* pristine copper (111) substrate, surface Cu atom (bonded to 9 Cu, and to Sb of the adsorbate; level with the adsorbate-free surface's top heavy atom; one of 3 alike) beside intact adsorbed SbMe3, 1.14 nm⁻² coverage: r2SCAN on r2SCAN+rVV10 geometries net Bader charge of the copper atom in the ground state -0.04 e, q_Bader(Cu) with the core hole (hole charge included) 0.46 e